DFT results

At the r2SCAN meta-GGA level, tetragonal Rh₄Zn₃As (space group P4/mmm, no. 123) shows an imaginary part of the dielectric constant due to interband transitions at 0.5 eV of 35, an imaginary part of the dielectric constant due to interband transitions at 0.75 eV of 23, an imaginary part of the dielectric constant due to interband transitions at 1 eV of 24, an imaginary part of the dielectric constant due to interband transitions at 1.25 eV of 25, an imaginary part of the dielectric constant due to interband transitions at 1.5 eV of 24 and an imaginary part of the dielectric constant due to interband transitions at 2 eV of 22. According to r2SCAN meta-GGA, rhombohedral SrAu₁₂Al₆ (space group R3̄m, no. 166) has an imaginary part of the dielectric constant due to interband transitions at 0.5 eV of 164, an imaginary part of the dielectric constant due to interband transitions at 0.75 eV of 93, an imaginary part of the dielectric constant due to interband transitions at 1 eV of 56, an imaginary part of the dielectric constant due to interband transitions at 1.25 eV of 35, an imaginary part of the dielectric constant due to interband transitions at 1.5 eV of 26 and an imaginary part of the dielectric constant due to interband transitions at 2 eV of 14. According to r2SCAN meta-GGA, La2PdPt3Sn4 (space group P-4m2) has an imaginary part of the dielectric constant due to interband transitions at 0.5 eV of 70, an imaginary part of the dielectric constant due to interband transitions at 0.75 eV of 36, an imaginary part of the dielectric constant due to interband transitions at 1 eV of 27, an imaginary part of the dielectric constant due to interband transitions at 1.25 eV of 19, an imaginary part of the dielectric constant due to interband transitions at 1.5 eV of 16 and an imaginary part of the dielectric constant due to interband transitions at 2 eV of 15. According to r2SCAN meta-GGA, orthorhombic Ag₅In (space group Amm2, no. 38) has an imaginary part of the dielectric constant due to interband transitions at 3 eV of 3.3 and an imaginary part of the dielectric constant due to interband transitions at 5 eV of 3.6.